First-principles data

| Compound | Case | Theory | Remark | Mean F-Mg ICOHP (added F bonded to 3 Mg) [eV] | Mean F-Mg bond order ICOBI (added F bonded to 3 Mg) |
|---|---|---|---|---|---|
| surface-hydroxylated (111)-oriented MgO with 13.1 OH/nm² in bridging positions, modified by adsorption of 4.4 HF/nm² | cell area 0.92 nm² | r²SCAN+rVV10 | a rebuilt layer, which a real surface needn't reach; from a provisional projection | -1.22 | 0.10 |